Task: estimate the hybrid DFT (HSE06) result for K2AgRhH6 (space group P-3m1).
Answer: calculated minimum direct band gap 3.236 eV

Q: What does TASK give for SnSi7 (space group Pmm2) (at 1 GPa)?
A: The calculated minimum direct band gap is 0.833 eV.

Task: estimate the hybrid DFT (HSE06) result for ordered K0.4Li0.6I (space group #12).
Answer: calculated minimum direct band gap 4.914 eV

Task: estimate the hybrid DFT (HSE06) result for LaMo2N6Y (space group #38).
Answer: calculated minimum direct band gap 2.010 eV

Task: estimate the DSH result for InAlPAs (space group R3m) (+0.5% biaxial strain in the (0001) plane).
Answer: calculated minimum direct band gap 2.081 eV

Task: estimate the HISS result for InSe2Y (space group #160).
Answer: calculated minimum direct band gap 2.616 eV

Task: estimate the SOGGA11 result for BiO4V (space group #12) (on the lattice of InVO4).
Answer: calculated minimum direct band gap 2.092 eV

Task: estimate the hybrid DFT (HSE06) result for ordered GaP0.8As0.2 (space group #119) (on the lattice of Al5P4As).
Answer: calculated minimum direct band gap 2.203 eV
As measured, GaP0.8As0.2 (alloy, F-43m) has a smallest direct gap of 2.44 eV (polycrystal, 1e+17 carriers per cm³, 300 K, electroreflectance).

Task: estimate the PBEsol0 result for ordered Mg0.25Zn0.75Se (space group #115).
Answer: calculated minimum direct band gap 3.139 eV

Task: estimate the hybrid DFT (HSE06) result for AgAu2RbSe2 (space group #12).
Answer: calculated minimum direct band gap 2.618 eV

Q: What does DFT-PBEsol give for Cu2F2SSeSr2 (space group #99)?
A: The calculated minimum direct band gap is 1.462 eV.

Task: estimate the hybrid DFT (HSE06) result for Ca2Cl2FH (space group #115).
Answer: calculated minimum direct band gap 5.753 eV and hole effective mass (harmonic mean over directions) 1.345 m0

Q: What does vdW-DF-cx give for AlB4P4Sb (space group I-4)?
A: The calculated minimum direct band gap is 1.726 eV.

Task: estimate the r2SCAN0 result for CuLiS (space group #187).
Answer: calculated minimum direct band gap 2.868 eV

Q: What does hybrid DFT (HSE06) give for ordered Cd0.75Mg0.25Se (space group #121)?
A: The calculated minimum direct band gap is 1.986 eV.

Task: estimate the rVV10 result for RhAlBr6 (space group C2).
Answer: calculated minimum direct band gap 1.437 eV